DFT results

gas-phase abstraction Mo(PhEt)2 + H → Mo(cyclo[C(CH2CH2)CHCHCHCHCH])(PhEt) + H2, PhEt: ethylbenzene; r²SCAN-D4//ωB97X-D3(BJ) (remark: the same calculation in ωB97M-V missed its lab check on transition metals' reaction enthalpies); enthalpy change of the reaction at 298 K: -25.8 kJ/mol
the gas-phase addition VOCl3 + H2 → VH(OH)Cl3; r²SCAN-D4//ωB97X-D3(BJ) (remark: not checked against measurements); enthalpy change of the reaction at 298 K: 117.5 kJ/mol
gas-phase reaction Al(iPr-amd)(C2H5)2 → Al(iPr-amd) + CH3CH2CH2CH3, iPr-amd: N,N'-diisopropylacetamidinate; optB88-vdW//PBE0-D3(BJ) (remark: not checked against measurements); reaction enthalpy Δ<sub>r</sub>H at T = 298 K: 152.8 kJ/mol
gas-phase reaction WO2Br2 + H2 → WO2HBr + HBr; PBE0-D3(BJ) (remark: not checked against measurements); reaction enthalpy ΔH<sub>r</sub> at T = 298 K: 121.0 kJ/mol; ΔS of reaction at T = 298 K and p = 1 bar: 36 J/(mol K)
gas-phase reaction HfF4 + H2S → HfF3(SH) + HF; r²SCAN-D4//PBE0-D3(BJ) (remark: not checked against measurements); reaction enthalpy ΔH<sub>r</sub> at T = 298 K: 91.1 kJ/mol
gas-phase reaction SnI4 + H2O → SnI3(OH) + HI; CCSD(T)//PBE0-D3(BJ) (remark: not checked against measurements); reaction enthalpy ΔH<sub>r</sub> at T = 298 K: 84.5 kJ/mol
gas-phase reaction InMe2(vinyl) → InHMe2 + C2H2; r²SCAN-D4//PBE0-D3(BJ) (remark: not checked against measurements); reaction enthalpy ΔH<sub>r</sub> at T = 298 K: 166.9 kJ/mol
gas-phase reaction BHBr2 → BHBr + Br; CCSD(T)//PBE0-D3(BJ) (remark: not checked against measurements); reaction enthalpy Δ<sub>r</sub>H at T = 298 K: 427.2 kJ/mol
the gas-phase reaction iPr-dad → CH3CH(CH3)NCHCHNH + CH3CHCH2, iPr-dad: 1,4-diisopropyl-1,4-diazabutadiene; ωB97M-V//PBE0-D3(BJ) (remark: not checked against measurements); reaction enthalpy Δ<sub>r</sub>H at T = 298 K: 92.3 kJ/mol
the gas-phase protolysis NbCl5 + HI → NbCl4I + HCl; r²SCAN-D4//ωB97X-D3(BJ) (remark: the same calculation in ωB97M-V missed its lab check on transition metals' reaction enthalpies); enthalpy change of the reaction at 298 K: 9.7 kJ/mol
the gas-phase reaction Se(iBu)2 → SeH(iBu) + Me2C=CH2; PBE0-D3(BJ) (remark: not checked against measurements); reaction enthalpy ΔH<sub>r</sub> at T = 298 K: 83.8 kJ/mol; ΔS of reaction at T = 298 K and p = 1 bar: 189 J/(mol K)
the gas-phase reaction RuOF4 → RuF4 + O; PBE0-D3(BJ) (remark: not checked against measurements); reaction enthalpy Δ<sub>r</sub>H at T = 298 K: 313.1 kJ/mol; molar reaction entropy at 298 K, 1 bar: 168 J/(mol K)
MoOF<sub>4</sub> + AlH(CH<sub>3</sub>)<sub>2</sub> → MoH(O)F<sub>3</sub> + Al(CH<sub>3</sub>)<sub>2</sub>F (gas-phase ligand exchange); r²SCAN-D4//ωB97X-D3(BJ) (remark: not checked against measurements); enthalpy change of the reaction at 298 K: -68.6 kJ/mol
gas-phase reaction Al(CH3)2Cp → Al(CH3)2 + Cp; ωB97M(2)//PBE0-D3(BJ) (remark: not checked against measurements); reaction enthalpy Δ<sub>r</sub>H at T = 298 K: 343.0 kJ/mol
the gas-phase reaction AlFI2 → AlI2 + F; r²SCAN-D4//PBE0-D3(BJ) (remark: not checked against measurements); reaction enthalpy Δ<sub>r</sub>H at T = 298 K: 610.5 kJ/mol
the gas-phase reaction CH3CHCO → CH3CH + CO; r²SCAN+rVV10//PBE0-D3(BJ) (remark: not checked against measurements); reaction enthalpy Δ<sub>r</sub>H at T = 298 K: 314.4 kJ/mol